{"formula": "monoclinic SrFe(PO4)F2", "sg": "P21/c", "xc": "Slack's formula on r2SCAN+U's elastic constants", "lattice thermal conductivity at 300 K by Slack's formula [W/(m K)]": 2.1}
{"formula": "rhombohedral In3GaO6", "sg": "R-3", "xc": "HSE06 hybrid DFT", "theoretical band gap [eV]": 3.06}
{"formula": "Rh2(SO4)3", "sg": "R-3", "xc": "HSE06 hybrid DFT", "theoretical band gap [eV]": 3.64}
{"formula": "monoclinic CdFeO4", "sg": "P2/c", "xc": "r2SCAN meta-GGA", "remark": "without scattering by spins", "lattice thermal conductivity along a at 300 K by the Boltzmann equation in r2SCAN [W/(m K)]": 2.58, "lattice thermal conductivity along b at 300 K by the Boltzmann equation in r2SCAN [W/(m K)]": 1.92, "lattice thermal conductivity along c at 300 K by the Boltzmann equation in r2SCAN [W/(m K)]": 4.84, "mean lattice thermal conductivity with one isotope of each element at 300 K by the Boltzmann equation in r2SCAN [W/(m K)]": 3.12, "lattice thermal conductivity in its best direction at 300 K by the Boltzmann equation in r2SCAN [W/(m K)]": 4.84}
{"formula": "hexagonal Zr5In3C", "sg": "P63/mcm", "case": "(10-10) facet", "xc": "r2SCAN meta-GGA", "surface energy [J/m2]": 1.44}
{"formula": "Pt2ZnGa", "sg": "Fm-3m", "xc": "r2SCAN+rVV10, with independent particles", "film's extinction coefficient k at 193 nm": 1.66, "film's refractive index n at 193 nm": 2.08, "thickness for an optical density of 3 at 193 nm [nm]": 63}
{"formula": "orthorhombic CaRhSn2", "sg": "Cmcm", "case": "(010) facet", "xc": "r2SCAN meta-GGA", "surface energy [J/m2]": 0.71}
{"formula": "orthorhombic In2Te2S", "sg": "Imm2", "case": "(130) facet", "xc": "r2SCAN meta-GGA", "ionization energy [eV]": 5.98}
{"formula": "hexagonal AgCoO2", "sg": "P63/mmc", "case": "(10-10) facet, no spin", "xc": "r2SCAN+U", "ionization energy [eV]": 5.13}
{"formula": "rhombohedral LaIr3", "sg": "R-3m", "xc": "Meep, on r2SCAN+rVV10", "contrast of the mask's dense lines [%]": 93.3, "mask's difference in best focus between two pitches [nm]": 8.5}
{"formula": "chalcopyrite CuGaS2", "sg": "I-42d", "xc": "AMSET without the carriers' screening of phonons (r2SCAN's bands fitted to HSE06's, with spin-orbit coupling)", "mobility of holes at 600 K by AMSET [cm²/(V s)]": 16, "peak power factor with holes at 600 K by AMSET [μW/(cm K²)]": 23.0, "Seebeck coefficient with 10¹⁹ holes per cm³ at 600 K by AMSET [μV/K]": 463, "peak figure of merit with holes at 600 K for an assumed lattice": 0.71, "mobility of holes at 600 K by AMSET along the second-best axis [cm²/(V s)]": 15, "rate at which polar phonons scatter holes in the pure crystal at 600 K [per ps]": 102.9}
{"formula": "trigonal Mo2TeS3", "sg": "P3m1", "xc": "vdW-DF-cx", "density [g/cm³]": 6.01, "energy above competing phases [meV/atom]": 51}
{"formula": "monoclinic LiLu2Te3", "sg": "C2/m", "xc": "r2SCAN+rVV10, from the Fermi surface", "mean plasma frequency [eV]": 3.50}
{"formula": "hexagonal CaLaZn10", "sg": "P6/mmm", "case": "(11-24) facet", "xc": "r2SCAN meta-GGA", "work function [eV]": 3.86}
{"formula": "Ta3Pt4", "sg": "I4/mmm", "case": "(114) surface", "xc": "r2SCAN meta-GGA", "surface energy [J/m2]": 2.25}
{"formula": "tetragonal Cd2SnGeP4", "sg": "I-4", "xc": "r2SCAN meta-GGA", "static dielectric constant": 13.4}
{"formula": "Ag2HgGeTeS3", "sg": "Cm", "case": "gap: own, wavelength: 2000, thickness: 500", "xc": "r2SCAN with independent particles and r2SCANh's gap, at long wavelengths", "long-wave refractive index by independent particles": 2.84, "long-wave birefringence by independent particles": 0.148}
{"formula": "tetragonal In11S16", "sg": "P-4m2", "xc": "r2SCAN+rVV10", "formation energy [eV/atom]": -0.75}
{"formula": "rhombohedral ZnGaAsTe", "sg": "R3m", "xc": "r2SCAN+rVV10", "lattice thermal conductivity in its best direction at 300 K by the Boltzmann equation in r2SCAN [W/(m K)]": 18.03}
{"formula": "SrZrTeO6", "sg": "P312", "xc": "r2SCAN meta-GGA", "lattice thermal conductivity in its best direction at 300 K by the Boltzmann equation in r2SCAN [W/(m K)]": 6.06}
{"formula": "trigonal Mg2VO3", "sg": "P-3m1", "xc": "Boltzmann equation in the hybrid HSE06", "remark": "without scattering by spins", "ratio of the best direction's lattice thermal conductivity to the worst's at 300 K by the Boltzmann equation in HSE06": 1.35, "lattice thermal conductivity in its worst direction at 300 K by the Boltzmann equation in HSE06 [W/(m K)]": 23.77, "mean lattice thermal conductivity at 300 K by the Boltzmann equation in HSE06 [W/(m K)]": 29.33, "mean lattice thermal conductivity in HSE06 at 300 K in grains of 50 nm [W/(m K)]": 16.2}
{"formula": "MgCd4Se5", "sg": "I-4", "xc": "r2SCAN's bands fitted to HSE06's (with spin-orbit coupling)", "band gap of the bands used, in HSE06 with spin-orbit coupling [eV]": 1.81}
{"formula": "SrHfSiO5", "sg": "C2/c", "xc": "HSE06 hybrid DFT", "theoretical band gap [eV]": 6.52}
{"formula": "ZrMn6Ga2Sn4", "sg": "P6/mmm", "xc": "r2SCAN meta-GGA", "formation energy [eV/atom]": -0.16}
{"formula": "A15 Nb3Rh", "xc": "r2SCAN meta-GGA", "phonon-limited resistivity at 300 K [μΩ cm]": 33.2}
{"formula": "Y2ZnS", "sg": "Cmcm", "xc": "r2SCAN meta-GGA", "net magnetic moment [μB/atom]": 0.00}
{"formula": "ZnSc2O2", "sg": "I4/mmm", "xc": "r2SCAN meta-GGA", "product of λ and the phonons' mean square energy in r2SCAN, with any correction for spin-orbit coupling [meV²]": 219, "logarithmic mean energy of the phonons that couple in r2SCAN, with any correction for spin-orbit coupling [meV]": 17.8}
{"formula": "orthorhombic Na2PtSe2", "sg": "Cmc21", "xc": "r2SCAN+rVV10", "lattice thermal conductivity along a at 300 K by the Boltzmann equation in r2SCAN [W/(m K)]": 4.84, "lattice thermal conductivity along b at 300 K by the Boltzmann equation in r2SCAN [W/(m K)]": 0.96, "lattice thermal conductivity along c at 300 K by the Boltzmann equation in r2SCAN [W/(m K)]": 0.82, "free path beyond which half of the heat is carried at 300 K by the Boltzmann equation in r2SCAN [nm]": 12.3, "mean lattice thermal conductivity with one isotope of each element at 300 K by the Boltzmann equation in r2SCAN [W/(m K)]": 2.22, "share of the heat-carrying phonons' scattering that is by four-phonon collisions at 300 K by the Boltzmann equation in r2SCAN [%]": 13.1}
{"formula": "orthorhombic Ca2MgZn", "sg": "Cmcm", "xc": "r2SCAN meta-GGA", "width of the hyperbolic range of photon energy [eV]": 0.00, "chroma C*": 4, "lightness L*": 86.6, "redness a*": 0.00, "yellowness b*": 4, "least plasma energy over polarisations [eV]": 3.23}
{"formula": "tetragonal Li2ZnSiTe4", "sg": "I-42m", "xc": "an optimally tuned hybrid (PBE-based)", "tuned share of exact exchange at short range [%]": 36.8, "spread of the Wannier function that it's tuned on [Å²]": 2.86}
{"formula": "orthorhombic Ca2Si", "sg": "Pnma", "xc": "HSE06 hybrid DFT", "volume [Å³/atom]": 27.7}
{"formula": "PbFCl-type GdOCl", "xc": "r2SCAN meta-GGA", "density [g/cm³]": 6.62, "energy above competing phases [meV/atom]": -155, "cohesive energy [eV/atom]": 6.10}